Q: What does r2SCAN give for a (110)-oriented SrLa4Se5 surface (I4/mmm) (film thickness 12.1 Å)?
A: The vacuum work function is 2.3 eV.